compound & system & method & remark & ¹¹⁵In Fermi contact hyperfine coupling [MHz] & smallest-magnitude principal value of the ¹¹⁵In hyperfine tensor [MHz] & second-strongest principal hyperfine coupling to the indium-115 nucleus [MHz] & largest-magnitude eigenvalue of the In-115 hyperfine matrix [MHz] \\
\hline
glassy InGaZnO₄ & In atom (neighbours O at 2.04, 2.11, 2.16, 2.24 and 2.26 Å; H at 2.13 Å; nearest metal Zn at 3.04 Å; 2.13 Å from the defect) at an O vacancy holding two H (charge +1; as two H on metals; the missing O was bonded to 3 In and 1 Zn; nearest metals Zn at 1.7 Å, In at 2.3 Å, In at 2.3 Å, In at 2.5 Å and Zn at 3.0 Å) & LAK on r²SCAN geometries & a learned potential made the glass; the structure isn't a minimum in HSE06; the isotropic part lacks core polarization; this form is never the stable one in HSE06 & 9.5 & -1.9 & -6.4 & 36.9 \\